First-principles data

Task: estimate the DFT (r2SCAN) result for RbYO2 (space group P63/mmc).
Answer: E_f -2.96 eV atom⁻¹

Q: What does PET-MAD give for monoclinic ordered Ga0.5Al0.5PO4 (space group C2) (temperature: 800)?
A: The mean α_L (300–800 K) from uMLIP molecular dynamics is 39.5 10⁻⁶/K.

Task: estimate the DFT-PBE result for monoclinic Y2MgFeO6 (space group P2_1/c).
Answer: highest magnetic moment on any atom 1.61 Bohr magnetons, saturation magnetization 0.21 T, absolute value of the spin polarization at E_F 100 % and magnetic energy difference ΔE = E_other − E_FM (lowest-energy other order) 5 meV per magnetic atom

Task: estimate the DFT (r2SCAN) result for hexagonal GdCuPb (space group P6_3/mmc).
Answer: bulk modulus B 73 GPa

In experiments on Cu2GeSe3 (Imm2), the density is 5.57 g/cm³.
Task: estimate the DFT (r2SCAN) result for orthorhombic Cu2GeSe3 (space group Imm2).
Answer: mass per unit volume 5.60 g/cm^3, decomposition energy (negative if stable) 12 meV atom⁻¹, energy of cohesion 3.50 eV atom⁻¹ and total DOS at the Fermi energy 0.12 per eV per atom

Task: estimate the DD-RSH-CAM with spin-orbit coupling result for cubic Ba2MgPoO6 (space group Fm-3m).
Answer: computed bandgap difference (lowest direct − fundamental, DD-RSH-CAM) 0.00 eV

Task: estimate the DFT (r2SCAN) result for rhombohedral ZrAl3C3 (space group R3m).
Answer: bulk modulus B 191 GPa

Task: estimate the DFT-PBE result for cubic EuIn (space group Pm-3m).
Answer: highest magnetic moment on any atom 6.84 Bohr magnetons, saturation magnetization 0.00 T, absolute value of the spin polarization at E_F 0.0 % and magnetic energy difference ΔE = E_other − E_FM (lowest-energy other order) -10 meV per magnetic atom